Simulation summary

formula, case, theory, remark, A_iso(¹⁷⁷Hf) [MHz], dipolar ¹⁷⁷Hf hyperfine coupling constant T (A∥ = a_iso + 2T) [MHz]
monoclinic HfO₂, "Hᵢ-Nb_Hf complex, charge +1, spin 1/2, about C1 symmetry, nucleus: Hf with 7 O at 2.04 to 2.24 Å, 3.52 Å from the atom with the most spin", PBEsol on HSE06 geometries, hardly checked against measurements for such a metal; the isotropic part lacks core polarization, 12.7, 0.48